[ωB97M-V//r²SCAN+rVV10] AlN(0001), with NH2 on three in four of the top Al atoms and NH3 on the rest, reaction N-H* + HfCp(NMe2)3 → N-Hf(NMe2)3* + CpH (HfCp(NMe2)3 = (cyclopentadienyl)tris(dimethylamido)hafnium), 1.00 nm² cell (remark: not checked against measurements; other bonds change too; the polar slab has an unscreened field): overall reaction energy, separated reactants to separated products = 0.56 eV
[RPBE//rev-vdW-DF2] dissociation of surface-bound cyclo[C(CH2CH3)CH2CH2CH2CH] into cyclo[C(CH2CH3)CH2CH2CHCH]* and H* on NiSi2(111) terminated by Si (remark: not checked against measurements): reaction energy with each species adsorbed separately = -0.18 eV
[HSE06-D3(BJ)//r²SCAN+rVV10] clean GaAs(001)-c(4×4)β, strained by +3.0% in its plane, reaction 2 As (top layer) → As2(g) + a dimer vacancy (desorption of a group V dimer) at the two atoms of one dimer (bare As and bare As), the dimer is the middle one of its block, 1.35 nm² cell (remark: not checked against measurements; for the first to leave a perfect terrace): overall reaction energy, products separated = 4.95 eV
[rev-vdW-DF2] O-transfer step from adsorbed CCHCHCO to the Rh(111) surface, CCHCHCO* → CCHCHC* + O* (remark: not checked against measurements): reaction energy with each species adsorbed separately = 0.00 eV
[rev-vdW-DF2//r²SCAN+rVV10] pristine TiN(100), reaction Ru(C6H6)(chd) → Ru(chd)* + C6H6* (Ru(C6H6)(chd) = (benzene)(1,3-cyclohexadiene)ruthenium) at a full inhibitor layer of aniline (bound by aniline → C6H6N* + ½ H2; 4.5 per nm²), less one molecule per cell,, 1.78 nm² cell (remark: not checked against measurements): reaction energy from the separated reactants to the adsorbed products = 0.42 eV
[RPBE//rev-vdW-DF2] the reaction CH3CH(CH3)N* + O* → CH3C(CH3)N* + OH* on Cu(111) (remark: not checked against measurements): reaction energy with each species adsorbed separately = -0.61 eV
[HSE06-D3(BJ)//r²SCAN+rVV10] amorphous HfO2 with 6.7 OH per 100 Å² of surface, reaction [C5H7O2]* + HfCp2Me2 → Me* + [C5H7O2]Hf(C5H5)2Me* (HfCp2Me2 = bis(cyclopentadienyl)dimethylhafnium) at a full inhibitor layer of acetylacetone (enol) (bound by Hacac + OH* → C5H7O2* + H2O; 3.3 per nm²), 1.19 nm² cell (remark: not checked against measurements; a product has no bond to the surface, and might desorb; one patch of a glass that a learned potential made): reaction energy from the separated reactants to the adsorbed products = -0.14 eV
[rev-vdW-DF2] surface decomposition of AlBr2I* to AlBr2* + I* on the Al termination of Al3Ti(110) (remark: this method puts whole depositions too far uphill): reaction energy with each species adsorbed separately = 0.00 eV
[r²SCAN+rVV10//rev-vdW-DF2] C2H4* → CH2CH* + H* on Al/Ni-terminated NiAl(110) with 6.4 preadsorbed Al(CH3) per nm², 0.94 nm² cell (remark: not checked against measurements; the layer rearranges into a higher form than its reference, and a lower one may exist): reaction energy with each species adsorbed separately = 0.47 eV
[optB88-vdW//rev-vdW-DF2] the reaction cyclo[C(CH)CHCHCHCH]* → cyclo[C(C)CHCHCHCH]* + H* on Ru(0001) (remark: not checked against measurements): reaction energy with each species adsorbed separately = -0.22 eV
[r²SCAN+rVV10] amorphous Al2O3 with 7.2 OH per 100 Å² of surface, reaction [C2H5O]* + Mo(NtBu)2(NMe2)2 → NMe2* + [C2H5O]Mo(NtBu)2(NMe2) (Mo(NtBu)2(NMe2)2 = bis(tert-butylimido)bis(dimethylamido)molybdenum) at a full inhibitor layer of ethanol (bound by EtOH + OH* → C2H5O* + H2O; 5.4 per nm²), 1.11 nm² cell (remark: not checked against measurements; in the adsorbed product the ligand only bridges to the surface; one patch of a glass that a learned potential made; the slab has a lower form): reaction energy from the separated reactants to the adsorbed products = 0.62 eV
[optB88-vdW//r²SCAN+rVV10] methylated amorphous SiO2 with 2.8 Si-CH3/nm² and 1.4 OH/nm² (model of SiOCH), reaction OH* + imidazole → N2C3H3* + H2O, 1.45 nm² cell (remark: not checked against measurements; one patch of a glass that a learned potential made; the slab may have a lower form): reaction energy from the separated reactants to the adsorbed products = -0.21 eV, overall reaction energy, separated reactants to separated products = 0.34 eV, desorption energy E_des of the gas-phase product = 0.55 eV
[rev-vdW-DF2//r²SCAN+rVV10] hydroxylated ZrO2(-111) in the monoclinic phase, with 4.5 bridging OH/nm², reaction O-H* + MoCp2H2 → O-MoH(C5H5)2* + H2 (MoCp2H2 = bis(cyclopentadienyl)dihydridomolybdenum), 1.33 nm² cell (remark: not checked against measurements): reaction energy from the separated reactants to the adsorbed products = -0.60 eV, overall reaction energy, separated reactants to separated products = -0.48 eV, desorption energy E_des of the gas-phase product = 0.12 eV
[RPBE//rev-vdW-DF2] H-transfer step from adsorbed CH2CH to the Pt(111) surface, CH2CH* → CH2C* + H* (remark: not checked against measurements): reaction energy with each species adsorbed separately = -0.14 eV
[r²SCAN+rVV10//rev-vdW-DF2] reaction RuH2* + H* → RuH* + H2* on Al-terminated RuAl(100) (remark: this method puts whole depositions too far uphill): reaction energy with each species adsorbed separately = 1.17 eV
[rev-vdW-DF2 on r²SCAN+rVV10 geometries] non-crystalline SiCN hydrogenated to 39 at.% H (cell formula Si36N22C28H54), reaction Si-N + HCl → Si-Cl + H-N of one molecule with one Si-N bond, at one 1.77 Å bond picked as typical, with the attacked Si bonded to 1 N and 3 C, and the leaving N to 3 Si at angles of 113° and 119° to the bond (remark: the same calculation in r2SCAN+rVV10 missed its lab check on reaction energies; the glass is a bond-switching model): reaction energy ΔE referenced to the isolated molecule and the bare glass, negative if favorable = 0.69 eV